Computed values

- amorphous SiO2 surface bearing 4.1 OH groups per nm², reaction O-H* + O-Sb(NMe2)2* → (O)2Sb(NMe2)* + HNMe2 (later ligand exchange; following O-H* + Sb(NMe2)3 → O-Sb(NMe2)2* + HNMe2; the grafted Sb is bonded to one O of the surface), slab model with a 1.45 nm² lateral cell: r2SCAN+rVV10 (remark: this method missed its lab check on barriers; may be largely strain; one patch of a glass that a learned potential made) forward reaction barrier, E_a,fwd 0.22 eV, reverse activation barrier measured from the adsorbed final state 0.25 eV, E_a,overall incl. desorption (largest energy increase from any state to a later one) 0.85 eV